crystal & system & method & remark & log10 θeq of the intact molecule at 250 °C, neglecting reactions \\
\hline
methylated amorphous SiO2 (a model of SiOCH), with 2.8 Si-CH3 and 1.4 OH per nm² & diethyl disulfide adsorbed, 1.45 nm² cell, gas at 10 Pa & transition-state theory on r2SCAN+rVV10 & not checked against measurements; one patch of a glass that a learned potential made; the slab may have a lower form & -6.7 \\
amorphous Si3N4 with 4.3 NH2 and 4.3 NH per nm², carrying the product of Mo(C6H6)2 → Mo(C6H6)* + C6H6 & H2 adsorbed, surface cell area 1.16 nm², p = 10 Pa & transition-state theory on optB88-vdW//r2SCAN+rVV10 & not checked against measurements; includes a rearrangement of the surface; one patch of a glass that a learned potential made; the adsorbed molecule has a nearly broken bond; the precursor's own reaction is doubtful; the slab has a lower form & -10.0 \\